DFT results

## Hf₂ZrSiO₈ (space group Cmm2, No. 35), cell parameters taken from Hf₂TiSiO₈
DFT (r2SCAN) results
mean distance to the closest neighbouring atom: 1.883 angstrom
avg. NN distance at the Zr site (6 neighbors): 2.055 angstrom

## BaZnGa₂In (space group I4̄m2, No. 119), cell parameters taken from BaZnGa₂Al
DFT (r2SCAN) results
mean distance to the closest neighbouring atom: 2.770 angstrom
avg. NN distance at the In site (4 neighbors): 2.696 angstrom

## ordered Cd₀.₈Hg₀.₂O (space group C2/m, No. 12), (001)-plane biaxial strain: +3.6%, cell clamped out of plane
DFT (r2SCAN) results
mean distance to the closest neighbouring atom: 2.384 angstrom
distance from mercury to the closest atom in its first coordination shell: 2.403 angstrom
maximum first-shell Hg–neighbour separation r_max: 2.544 angstrom

## LiScPdGe (space group P4̄3m, No. 215), (111)-plane biaxial strain: -1.5%, cell clamped out of plane
DFT (r2SCAN) results
mean distance to the closest neighbouring atom: 2.623 angstrom
distance from germanium to the closest atom in its first coordination shell: 2.450 angstrom
maximum first-shell Ge–neighbour separation r_max: 2.806 angstrom

## In₂Sn (space group Fm3̄m, No. 225), cell parameters taken from In₂Pb
DFT (r2SCAN) results
mean distance to the closest neighbouring atom: 3.171 angstrom
avg. NN distance at the Sn site (8 neighbors): 3.171 angstrom

## C₆H₁₈Cr₂N₁₂ (space group R3̄, No. 148), +1.6% strain along the [11̄00] axis, no transverse cell relaxation
r2SCAN+rVV10 results
mean distance to the closest neighbouring atom: 1.122 angstrom
distance from carbon to the closest atom in its first coordination shell: 1.164 angstrom
maximum first-shell C–neighbour separation r_max: 1.164 angstrom

## RuI3 (space group P63/mcm), +4.5% shear strain between [0001] and [1-100]
r2SCAN+D3(BJ) results
mean distance to the closest neighbouring atom: 2.683 angstrom
distance from ruthenium to the closest atom in its first coordination shell: 2.682 angstrom
maximum first-shell Ru–neighbour separation r_max: 2.688 angstrom

## BeHgCdS3 (space group Imm2), on the lattice of BeHgZnS3
DFT (r2SCAN) results
mean distance to the closest neighbouring atom: 2.287 angstrom
avg. NN distance at the Cd site (4 neighbors): 2.450 angstrom

## yttrium disilicide (space group I4₁/amd, No. 141), cell parameters taken from USi₂
DFT (r2SCAN) results
mean distance to the closest neighbouring atom: 2.506 angstrom
avg. NN distance at the Y site (12 neighbors): 2.996 angstrom

## Sc₂CoGaGe (space group C2/m, No. 12), cell parameters taken from Sc₂CoSiGe
DFT (r2SCAN) results
mean distance to the closest neighbouring atom: 2.477 angstrom
avg. NN distance at the Ga site (9 neighbors): 2.628 angstrom

## WIrNi2 (space group I4/mmm), on the lattice of WCoNi2
DFT (r2SCAN) results
mean distance to the closest neighbouring atom: 2.478 angstrom
avg. NN distance at the Ir site (12 neighbors): 2.534 angstrom

## ordered PbSe₀.₅Te₀.₅, two-dimensional crystal, cell parameters taken from Sn₂SeTe
DFT-PBEsol results
mean distance to the closest neighbouring atom: 2.912 angstrom
distance between the outermost atomic planes: 3.186 angstrom
average distance from the Pb site to its first coordination shell: 3.010 angstrom

## ordered Mg₀.₂₅Cd₀.₂₅Zn₀.₂₅Hg₀.₂₅S (space group Pmm2, No. 25), cell parameters taken from MgCdZnHgSe₄
DFT-PBEsol results
mean distance to the closest neighbouring atom: 2.553 angstrom
avg. NN distance at the S site (4 neighbors): 2.577 angstrom

## Mg₂Pb₃GeSn₂S₈ (space group C2/m, No. 12), cell parameters taken from Mg₂Pb₃GeSn₂Se₈
hybrid DFT (HSE06) results
mean distance to the closest neighbouring atom: 2.891 angstrom
avg. NN distance at the S site (6 neighbors): 2.961 angstrom

## Co₂Ni₂Cu₃ (space group Imm2, No. 44), -1.5% strain along the [001] axis, no transverse cell relaxation
DFT (r2SCAN) results
mean distance to the closest neighbouring atom: 2.406 angstrom
distance from copper to the closest atom in its first coordination shell: 2.391 angstrom
maximum first-shell Cu–neighbour separation r_max: 2.519 angstrom

## TaAg₃ (space group I4/mmm, No. 139), cell parameters taken from TaPd₃
DFT (r2SCAN) results
mean distance to the closest neighbouring atom: 2.754 angstrom
avg. NN distance at the Ag site (12 neighbors): 2.780 angstrom

## MnFe2Pt2Pd5 (space group P4/mmm), on the lattice of MnFe2Pt2Ni5
DFT (r2SCAN) results
mean distance to the closest neighbouring atom: 2.524 angstrom
avg. NN distance at the Pd site (12 neighbors): 2.593 angstrom

## barium metaniobate (space group Pmma, No. 51), (010)-plane biaxial strain: +1.6%, cell clamped out of plane
DFT (r2SCAN) results
mean distance to the closest neighbouring atom: 2.069 angstrom
distance from barium to the closest atom in its first coordination shell: 2.823 angstrom
maximum first-shell Ba–neighbour separation r_max: 2.961 angstrom

## ordered ZnSiP₁.₅Sb₀.₅ (space group C2, No. 5), cell parameters taken from Zn₂Si₂As₃Sb
DFT-PBEsol results
mean distance to the closest neighbouring atom: 2.392 angstrom
avg. NN distance at the P site (4 neighbors): 2.404 angstrom

## TaAu₃ (space group Pmmn, No. 59), cell parameters taken from ZrAu₃
DFT (r2SCAN) results
mean distance to the closest neighbouring atom: 2.828 angstrom
avg. NN distance at the Ta site (12 neighbors): 2.949 angstrom

## MnP-type nickel monosilicide, strained +3.6% in shear between [001] and [100]
DFT (r2SCAN) results
mean distance to the closest neighbouring atom: 2.263 angstrom
distance from nickel to the closest atom in its first coordination shell: 2.235 angstrom
maximum first-shell Ni–neighbour separation r_max: 2.702 angstrom

## Sb4Te3 (space group R-3m), +2.4% uniaxial strain along [0001], other dimensions held
r2SCAN+D3(BJ) results
mean distance to the closest neighbouring atom: 3.004 angstrom
distance from antimony to the closest atom in its first coordination shell: 2.916 angstrom
maximum first-shell Sb–neighbour separation r_max: 3.179 angstrom

## Zr₂Al₃ (space group Fdd2, No. 43), (001)-plane biaxial strain: -3%, cell clamped out of plane
DFT (r2SCAN) results
mean distance to the closest neighbouring atom: 2.674 angstrom
distance from aluminum to the closest atom in its first coordination shell: 2.585 angstrom
maximum first-shell Al–neighbour separation r_max: 3.333 angstrom

## Si₆CSn₄Ge (space group P1, No. 1), (010)-plane biaxial strain: -1.5%, cell clamped out of plane
DFT (r2SCAN) results
mean distance to the closest neighbouring atom: 2.258 angstrom
distance from tin to the closest atom in its first coordination shell: 2.504 angstrom
maximum first-shell Sn–neighbour separation r_max: 2.629 angstrom

## V₅Ag₇ (space group C2/m, No. 12), cell parameters taken from V₅Pd₇
DFT-PBEsol results
remark: doubtful
mean distance to the closest neighbouring atom: 2.642 angstrom
avg. NN distance at the Ag site (12 neighbors): 2.696 angstrom

## PbBiSe2F (space group P4/nmm), on the lattice of BaBiSe2F
hybrid DFT (HSE06) results
mean distance to the closest neighbouring atom: 2.702 angstrom
avg. NN distance at the Pb site (4 neighbors): 2.607 angstrom

## ZrS3 (space group P21/m), +2.25% shear strain between [001] and [010]
HSE06+D3 results
mean distance to the closest neighbouring atom: 2.320 angstrom
distance from zirconium to the closest atom in its first coordination shell: 2.594 angstrom
maximum first-shell Zr–neighbour separation r_max: 2.715 angstrom

## Ba₂CdSe₂F₂ (space group P4̄m2, No. 115), strained +3.6% in shear between [100] and [001]
hybrid DFT (HSE06) results
mean distance to the closest neighbouring atom: 2.647 angstrom
distance from barium to the closest atom in its first coordination shell: 2.616 angstrom
maximum first-shell Ba–neighbour separation r_max: 2.661 angstrom

## SrYKSe₃ (space group Cmcm, No. 63)
DFT (r2SCAN) results
mean distance to the closest neighbouring atom: 2.956 angstrom
lattice parameter along the a axis: 4.339 angstrom
lattice parameter c: 12.02 angstrom
avg. NN distance at the K site (4 neighbors): 3.185 angstrom

## MgCu₂SiTe₄ (space group Amm2, No. 38), cell parameters taken from MgCu₂GeTe₄
DFT (r2SCAN) results
mean distance to the closest neighbouring atom: 2.577 angstrom
avg. NN distance at the Si site (4 neighbors): 2.656 angstrom

## W6Mo3Cr3C7N5 (space group P1), +1% biaxial strain in the (001) plane, other dimensions held
DFT (r2SCAN) results
mean distance to the closest neighbouring atom: 2.126 angstrom
distance from tungsten to the closest atom in its first coordination shell: 2.144 angstrom
maximum first-shell W–neighbour separation r_max: 2.264 angstrom

## La₂Pd₂O₇ (space group Fd3̄m, No. 227), cell parameters taken from La₂Ni₂O₇
hybrid DFT (HSE06) results
mean distance to the closest neighbouring atom: 2.033 angstrom
avg. NN distance at the Pd site (6 neighbors): 1.971 angstrom